| Formula | Space group | System | Theory | Remark | Result |
|---|---|---|---|---|---|
| cubic TiN | Fm-3m | (001)[100] shear loading, all other σ_ij = 0 | DFT (PBEsol) | the same calculation in r2SCAN missed its lab check | ideal shear strength (first peak of the true stress) 40.0 GPa |
| InP | F-43m | ordered alloy with S on 1 of 8 P sites, neutral In8P7S cell of symmetry F-43m, in shear on (111) along [11-2], other stresses relaxed | RPBE | not checked against measurements; another distortion may set in much earlier; earlier instabilities weren't tested | ideal shear strength (first peak of the true stress) 3.09 GPa; engineering shear strain at the peak stress 42 %; change in the ideal shear strength from the pure host's -30.0 % |
| cubic SiC | F-43m | (111)[-1-12] shear loading, all other σ_ij = 0 | DFT (PBEsol) | the same calculation in r2SCAN missed its lab check | ideal shear strength (first peak of the true stress) 48.1 GPa |
| Si3N4 | P63/m | β-Si3N4-type structure, in shear on (0001) along [-12-10], other stresses relaxed | DFT (r2SCAN) | this method missed its lab check; the crystal gives way abruptly | ideal shear strength (first peak of the true stress) 30.7 GPa |
| Si | Fd-3m | ordered Se-for-Si substitution (1 per 16 Si sites), cell formula Si15Se, SG F-43m, charge 0, shear plane (111), shear direction [11-2], other σ_ij = 0 | DFT (PBEsol) | not checked against measurements; earlier instabilities weren't tested | ideal shear strength (first peak of the true stress) 5.06 GPa; engineering shear strain at the peak stress 31.5 %; change in the ideal shear strength from the pure host's -24.5 % |
| AlN | P6_3mc | ordered S-for-N substitution (1 per 8 N sites), wurtzite, charge-neutral Al8N7S supercell, space group P3m1, (10-10)[-12-10] shear, other stress components relaxed | DFT (r2SCAN) | not checked against measurements; run without spin, though a magnetic state lies lower at the highest stress; earlier instabilities weren't tested | ideal shear strength (first peak of the true stress) 18.0 GPa; engineering shear strain at the peak stress 22.8 %; change in the ideal shear strength from the pure host's -9.5 % |
| BN | F-43m | in shear on (111) along [11-2], other stresses relaxed | DFT (r2SCAN) | this method missed its lab check | ideal shear strength (first peak of the true stress) 67.1 GPa; ratio of the ideal strength to the shear modulus 0.186 |
| WSi2 | I4/mmm | C11b structure, in shear on (010) along [100], other stresses relaxed | RPBE | the same calculation in r2SCAN missed its lab check; in r2SCAN an instability sets in before the peak | ideal shear strength (first peak of the true stress) 33.7 GPa |